DFT results

- α-In2Se3-type monolayer AlGaTe3 (Te-Al-Te-Ga-Te, bottom to top), relative to polar (tetrahedral site at bottom), AbCaB stacking with both metal sites octahedral and the middle anion centred, own lattice: LDA (remark: not checked against measurements; rough, as the gap is nearly or fully closed; the gap closes away from the polar form, so it's sensitive to the k-mesh; the polar form is unstable) energy relative to the polar form -97.29 meV per 5-atom cell